{"formula": "Ga7AlN2P6", "sg": "R3m", "xc": "DFT (PBE)", "enthalpy of formation [eV/atom]": -0.32}